formula; symmetry; system; functional; density of states within about 0.4 eV of the Fermi level [states/eV per atom]
GeSnS2Te2; C2/m; -; r2SCAN+D3(BJ); 0.388
rock salt scandium monoselenide; -; -; DFT-LDA; 0.651
CaPt4Al6; P-6m2; -; r²SCAN; 0.338
HfPd5In4; P4/mmm; -; r2SCAN+SOC; 0.352
HfRu2In; P4/mmm; -; GGA-PBEsol; 0.689
Zr3C2; R-3m; V_Zr× (6-fold site), calculated in a cell of 35 atoms; HSE; 0.430
Au3In4Bi3; P3m1; -; WC; 0.422
Sc6P3As2Sb; P-1; Mg substituting for Sc (next to 2 As, 3 P and 1 Sb), 1 in 18; HSE; 0.125